| Crystal | Symmetry | Theory | Result | observed |
|---|---|---|---|---|
| orthorhombic Cr2SiO4 | Fddd, No. 70 | HSE06 | calculated minimum vertical gap between the valence and conduction bands 4.16 eV | - |
| rhombohedral Ba4PtO6 | R-3c, No. 167 | r²SCAN0 | calculated minimum vertical gap between the valence and conduction bands 4.51 eV; ρ 7.36 g/cm3; formation energy with respect to competing phases -28 meV atom⁻¹ | - |
| Sr6CaHf(BO3)6 | R-3 | r²SCANh | calculated minimum vertical gap between the valence and conduction bands 6.27 eV; ρ 4.50 g/cm3; formation energy with respect to competing phases -4 meV atom⁻¹ | - |
| PbBi2Se4 | R-3m | HSE06+D3 | calculated minimum vertical gap between the valence and conduction bands 0.70 eV; ρ 8.12 g/cm3; formation energy with respect to competing phases 1 meV atom⁻¹ | band gap = 0.32 eV |
| orthorhombic Cu2ZnInGaSe5 | C222_1, No. 20 | HSE06 | calculated minimum vertical gap between the valence and conduction bands 1.27 eV; ρ 5.47 g/cm3; formation energy with respect to competing phases 5 meV atom⁻¹ | - |
| ZnAlPSe | R3m | HSE06 | calculated minimum vertical gap between the valence and conduction bands 3.12 eV | - |
| BaSr2OsO6(O2) | P2/m | HSE06 | calculated minimum vertical gap between the valence and conduction bands 1.22 eV | - |
| wadeite-type Rb2ZrSi3O9 | - | HSE06 | calculated minimum vertical gap between the valence and conduction bands 6.90 eV; calculated fundamental gap including spin–orbit effects 6.66 eV | - |